Simulation summary

HSE06 gives rhombohedral Al$_8$AsP$_3$Sb$_4$ in R$\bar{3}$m, no. 166 (remark: doubtful: it includes the strain energy of another functional's geometry) an enthalpy of mixing ΔH$_{mix}$ from the R$\bar{3}$m end members Al$_2$AsSb and Al$_2$PSb of 2.756 meV per atom.